First-principles data

Calculations on O on Se's site in rhombohedral Bi2Se3 (R-3m) (on the 6c site with 3 Bi neighbours at a mean 2.85 Å) with r2SCAN+rVV10 yield a Q_Bader(O), q = 0 of -1.19 e.
With r2SCAN+rVV10, we obtain for an O substitutional on Te in zinc-blende cadmium(II) telluride a Q_Bader(O), q = 0 of -1.19 e.
With r2SCAN, we obtain for the O interstitial in ordered In0.25Al0.75P (P-43m) (chemically ordered alloy) (remark: this charge state isn't settled) a Q_Bader(O), q = +2 of -1.59 e.